DFT results

According to ωB97M-V//ωB97X-D3(BJ), the gas-phase dissociation CrO2(NEtMe)2⁻ → CrO2(NEtMe)⁻ + NEtMe (remark: not checked against measurements; the double hybrid and the other functionals disagree) has a dissociation energy (T = 0 K) of 2.16 eV. According to r2SCAN+rVV10//rev-vdW-DF2, AlCl₃* → AlCl₂* + Cl* over Al/Ni-terminated NiAl(110) carrying 2.4 dmap/nm² (1.64 nm² cell, dmap: 1-dimethylamino-2-propoxide) (remark: the same calculation in rev-vdW-DF2 missed its lab check on clean surfaces' barriers; the layer has a lower arrangement that the search missed; the saddle has no imaginary mode on a rigid slab; the layer rearranges into a higher form than its reference, and a lower one may exist) has an activation energy from the adsorbed reactant of 0.07 eV.